K₅LiSb₂(101̄0) surface (R3̄m), 8.6 Å thin film by HSE06 => work function φ 2.51 eV
BaSr₂Pd(001) surface (Cmcm), 15.5 Å thin film by HSE06 => work function φ 2.43 eV
Sr₄RhAg₂(110) surface (C2/m), 13.2 Å thin film by r2SCAN => work function φ 2.58 eV
RhMn₃Te₈, two-dimensional (2D) nanosheet by HSE06 => work function φ 4.84 eV